{"formula": "Cu3VO6", "sg": "C2/m", "xc": "r2SCAN meta-GGA", "atomic volume [Å³ per atom]": 10.6}
{"formula": "(11-24)-oriented CoNiGe surface", "sg": "P63/mmc", "xc": "r2SCAN meta-GGA", "surface formation energy [J/m^2]": 1.62}
{"formula": "Cm", "sg": "P63/mmc", "xc": "r2SCAN meta-GGA", "shear modulus μ [GPa]": 23, "Young's modulus [GPa]": 57}
{"formula": "SrGaO", "sg": "C2/m", "xc": "r2SCAN meta-GGA", "density ρ [g/cm^3]": 5.07, "energy relative to competing phases [meV per atom]": 88, "cohesive energy per atom [eV atom⁻¹]": 4.41, "total DOS at the Fermi energy [per eV per atom]": 0.10}